Calculated properties

a-InGaZnO4 (low density, 5.24 g/cc), O atom (bonded to 3 In and 1 Ga; 3.57 Å from the defect) at interstitial H (charge -1; as a hydroxyl; nearest metals Ga at 2.5 Å, In at 2.6 Å, In at 2.8 Å, In at 2.8 Å and In at 3.1 Å) | LAK on r²SCAN geometries (remark: such values missed their lab check; a learned potential made the glass; metals trap two of the electrons, and in HSE06 such forms are almost never as stable as charge +1) | ¹⁷O QCC (C_Q): 2.32 MHz
beta-Ga2O3 [C2/m], As on O's site, on the O site with 3 Ga neighbours at a mean 1.91 Å, net spin 1 μB at charge +2 and 0 μB at charge +1, in a metastable form at charge +1 | HSE (remark: one charge is never the lowest (negative U)) | (2+/+) level relative to the valence band maximum: 2.20 eV | (2+/+) level's depth below the conduction band minimum: 2.01 eV
Rh [Fm-3m, cubic], under uniaxial tension along [210], all other stress components relaxed | r²SCAN (remark: not checked against measurements) | critical engineering strain ε_c at peak tensile stress: 10 %
bare Ru(0001), bis(cyclopentadienyl)ruthenium adsorbed on a full inhibitor layer of butanethiol (bound by BuSH → C4H9S* + ½ H2; 5.7 per nm²), 1.57 nm² cell | transition-state theory on rev-vdW-DF2//r²SCAN+rVV10 (remark: not checked against measurements; with estimated vibrations) | Arrhenius E_a for molecular desorption at 250 °C: 0.41 eV | log10 of the first-order rate constant for molecular desorption in s⁻¹ at 150 °C: 11.4 | log10 of the first-order rate constant for molecular desorption in s⁻¹ at 250 °C: 12.4 | log10 of the first-order rate constant for molecular desorption in s⁻¹ at 350 °C: 13.0
bare alpha-Al2O3 (0001), surface O atom (bonded to 3 Al, and to Ti of the adsorbate; 0.1 Å below the adsorbate-free surface's top heavy atom; O-Al 1.82 to 2.07 Å, O-adsorbate Ti 1.96 Å; one of 2 alike) beside intact adsorbed TiCl4, surface concentration Γ = 0.73 nm⁻² | HSE06 ΔSCF on r²SCAN+rVV10 geometries (remark: its lab check passed, but had no case like this; partly dissociated, with a bond stretched by over 18%) | binding energy E_b of the oxygen 1s level with respect to the vacuum level of the surface without adsorbates (calibrated to one measured line): 536.39 eV | ΔE_B(O 1s) relative to the substrate line: 1.15 eV
N2H4 on Si-CH3-terminated α-cristobalite SiO2(101) (4.9 Si-CH3 per nm²), not dissociated, surface concentration 0.61E14 cm-2 | r²SCAN+rVV10 | shortest nonbonded N···H distance between adsorbate N and surface H: 2.32 Å | maximum change in N–N bond length upon adsorption: 0.009 Å | maximum change in N–H bond length upon adsorption: 0.006 Å
amorphous ternary oxide containing indium and zinc in a mole ratio of 1 to 1, Zn atom (neighbours O at 1.90, 1.98 and 2.00 Å; nearest metal Zn at 2.80 Å; 1.91 Å from the defect) at an O vacancy (charge +1; the missing O was bonded to 1 In and 2 Zn; nearest metals Zn at 1.7 Å, Zn at 1.9 Å, In at 2.4 Å, In at 3.4 Å and Zn at 3.6 Å) | r²SCAN (remark: not checked against measurements; a learned potential made the glass; it may ionize in a larger cell; the isotropic part lacks core polarization; this form is never the stable one in HSE06) | ⁶⁷Zn isotropic hyperfine parameter A_iso: 162 MHz | smallest-magnitude ⁶⁷Zn A-tensor principal component: 152 MHz | principal ⁶⁷Zn hyperfine coupling constant of intermediate magnitude: 155 MHz | principal ⁶⁷Zn hyperfine coupling constant of largest magnitude: 179 MHz
B-Ta2O5, B-for-Ta substitution | r²SCAN | unpaired-electron count n_unp at a net charge of +4: 0.0 | unpaired-electron count n_unp at a net charge of +3: 1 | unpaired-electron count n_unp at a net charge of +2: 0.0 | unpaired-electron count n_unp at a net charge of +1: 1 | unpaired-electron count n_unp at a net charge of 0: 0.0 | unpaired-electron count n_unp at a net charge of -2: 0.0
gas-phase reaction AlMe2(SH) → AlMe2 + SH | PBE0-D3(BJ) (remark: not checked against measurements) | bond strength as the dissociation enthalpy at T = 298 K: 400.1 kJ mol⁻¹ | reaction entropy ΔS_r (298 K, 1 bar): 143 J/(mol K)
transition state of the gas-phase reaction CoCp(CO) + Si(NH2)(OSiH3)3 → CoH(NHSi(OSiH3)3)Cp(CO), singlet path; second reactant: a molecular model of an amino group on oxide; surface modeled: silicon oxynitride | ωB97X-D3(BJ) | bond-breaking H···N distance: 1.53 Å | Mayer bond order of the breaking H–N bond: 0.17 | bond-forming Co···H distance: 1.45 Å | Mayer bond order of the developing cobalt–hydrogen bond: 0.67 | bond-forming Co···N distance: 1.93 Å | Mayer bond order of the developing cobalt–nitrogen bond: 0.69
pristine TiN(100), bis(ethylcyclopentadienyl)ruthenium adsorbed on a full inhibitor layer of pyridine (bound by pyridine → C5H4N* + ½ H2; 4.5 per nm²), less one molecule per cell,, cell footprint 1.78 nm², gas pressure set to 10 Pa | transition-state theory on optB88-vdW//r²SCAN+rVV10 (remark: not checked against measurements; its electronic state is in doubt; with estimated vibrations) | log10 of the fractional coverage of physisorbed or chemisorbed intact molecules in equilibrium with the gas at 250 °C, not counting reactions: -7.3
diamond cubic Si, Pt–C complex (Pt(Si)–C(i)), charge -1, spin 1/2, about Cs symmetry, nucleus: Pt with 5 Si at 2.35 to 2.51 Å, part of the defect, 3.47 Å from the atom with the most spin | r²SCAN on HSE06 geometries (remark: transition-metal guests' couplings missed their lab check; in a test radical the isotropic part was over 25% off the all-electron value) | A_iso(¹⁹⁵Pt): -18.2 MHz | anisotropic ¹⁹⁵Pt hyperfine coupling constant b (A∥ = a + 2b): 10.7 MHz